PBEsol on r2SCAN+rVV10 geometries run on anatase polymorph of TiO2 with 1 Zn and 1 W incorporated substitutionally at Ti sites for every 8 formula units, lowest arrangement found, stress-free, space group P-42m, the ideal anatase cell's axes a ≤ b (remark: this method missed its lab check) finished: optical permittivity along a = 6.52, optical permittivity along b = 6.52, optical permittivity along c = 5.92
DFT (PBEsol) run on (Ca + F)-doped rutile TiO2 (8-f.u. cell, 1 Ti replaced with Ca, 2 O replaced with F), lowest arrangement found, stress-free, space group P1, the ideal rutile cell's axes a ≤ b (remark: the same calculation in r2SCAN+rVV10 missed its lab check; the cell is polar, so this may be a frozen ferroelectric's response; undoped rutile TiO2 comes out much too soft) finished: soft-mode frequency along a = 141 cm-1, soft-mode frequency along b = 81 cm-1, soft-mode frequency along c = 130 cm-1, soft-mode share of the ionic permittivity along a = 0.17, soft-mode share of the ionic permittivity along b = 0.11, soft-mode share of the ionic permittivity along c = 0.36
B2GP-PLYP-D3(BJ)//ωB97X-D3(BJ) run on the gas-phase ion-pair formation e⁻ + LuMe3 → LuMe2⁺ + CH3⁻ + e⁻ (remark: not checked against measurements) finished: thermochemical threshold energy at 0 K = 8.72 eV
B2GP-PLYP-D3(BJ)//ωB97X-D3(BJ) run on gas-phase dissociative electron attachment e⁻ + Ga(CH2tBu)Cl2 → Ga(CH2tBu)Cl⁻ + Cl (remark: not checked against measurements) finished: thermochemical threshold energy at 0 K = 2.50 eV
HSE06 on r2SCAN geometries run on amorphous InGaZnO4 of low density (5.24 g/cm³), O atom (bonded to 2 In and 1 Zn; 3.59 Å from the defect) at an O vacancy holding one H (charge +1; as H on metal; the missing O was bonded to 1 In and 2 Zn; nearest metals In at 1.9 Å, Zn at 2.2 Å, Zn at 2.3 Å, Zn at 3.3 Å and In at 4.1 Å) (remark: such values missed their lab check; a learned potential made the glass; includes a lasting rearrangement of the glass) finished: quadrupole coupling C_Q of ¹⁷O = 2.59 MHz
HSE06 ΔSCF on r2SCAN+rVV10 geometries run on La2O3(0001) (hexagonal, hydroxylated, 10.0 OH/nm²), O atom (in CH3O3S; bonded to S, and to 2 La of the surface; accepting an H bond from O) of the adsorbed product of the step OH* + MeSO3H → O3SMe* + H2O, coverage 0.83 per nm² (remark: its lab check passed, but had no case like this; one of several forms of this termination; the surface is metastable, as it has a lower form; the product may have lower forms; a little less sure, as it converged slowly) finished: core-level O 1s binding energy (from the vacuum level of the adsorbate-free surface, calibrated to one measured line) = 536.13 eV
DD-PBE0 on HSE06 geometries run on 4H-SiC (P63mc, No. 186), complex formed by an O atom occupying a C lattice site and an O atom occupying a C lattice site, 4H polytype, charge +1, spin 1/2, on the hexagonal site of C and the hexagonal site of C, about C1 symmetry, nucleus: O with 2 Si at 1.68 to 1.71 Å, part of the defect, 2.32 Å from the atom with the most spin (remark: this charge is never the stable one) finished: isotropic ¹⁷O hyperfine coupling a = -74.4 MHz, axial ¹⁷O hyperfine coupling b (A∥ = a + 2b) = -9.18 MHz, net spin on the atom (in its Voronoi cell) = 0.078 electrons
HISS run on amorphous Al2O3/bixbyite In2O3(001) interface with one nearby O atom replaced by N, 0.1 Å into the bixbyite In2O3 from interface 1 (remark: one site in one model; includes a wider rearrangement of the stack; the same calculation in HSE06 missed its lab check) finished: transition level above valence band of bixbyite In2O3 (+3/+2) = 1.87 eV, transition level above valence band of bixbyite In2O3 (+3/0) = 1.98 eV, transition level above valence band of bixbyite In2O3 (+2/0) = 2.03 eV
transition-state theory on rev-vdW-DF2//r2SCAN+rVV10 run on bare (001) face of TiSi2 in the C54 structure (Strukturbericht notation), reaction Ru(tmm)(CO)3 → Ru(tmm)(CO)2* + CO* (Ru(tmm)(CO)3 = tricarbonyl(trimethylenemethane)ruthenium) at a full inhibitor layer of butanethiol (bound by BuSH → C4H9S* + H*; 5.1 per nm²), less one molecule per cell,, 1.57 nm² cell, gas at 10 Pa (remark: not checked against measurements; from a constrained structure, not a true saddle; the slab has a lower form; with estimated vibrations) finished: log10 of the rate constant of the reaction from the adsorbed state in s⁻¹ (250 °C) = -2.2
r2SCAN meta-GGA run on Ge, complex formed by interstitial O and a substitutional S atom, at the measured lattice, charge 0, C1 symmetry, local vibrational mode: the highest of 4, an asymmetric Ge-O-Ge stretch finished: harmonic wavenumber = 828 cm-1, harmonic wavenumber (64-site cell, one k-point) = 841 cm-1, harmonic wavenumber (¹⁸O in place of ¹⁶O at the defect's O) = 785 cm-1
RPBE + transition-state theory with r2SCAN vibrations run on Hf surface vacancy on FeB-structured HfSi(001) with mixed Hf–Si termination, ideal cut, lowest-energy termination (remark: the same calculation in r2SCAN missed its lab check on pure metals' adatoms; this ideal face wouldn't be stable in equilibrium) finished: log10 of the defect's own diffusion coefficient in cm²/s at 300 °C (along [010]) = -16.7, log10 of the surface mass-transport diffusivity δD in cm³/s at 100 °C (along [010], stoichiometric crystal) = -40.5, log10 of the surface mass-transport diffusivity δD in cm³/s at 300 °C (along [010], stoichiometric crystal) = -29.6, log10 of the surface mass-transport diffusivity δD in cm³/s at 400 °C (along [010], stoichiometric crystal) = -26.6
RPBE-D3//r2SCAN+rVV10 run on SiH4 adsorbed on clean Si(100)-(2×2), primitive cell, buckled dimers, coverage 0.85 per nm², reacted: split into SiH3 (on Si) and H (on Si), 1 Si-H bond opened (remark: the same calculation in r2SCAN+rVV10 missed its lab check; other products may be lower) finished: reactive adsorption energy from the gas (negative if exothermic) = -1.69 eV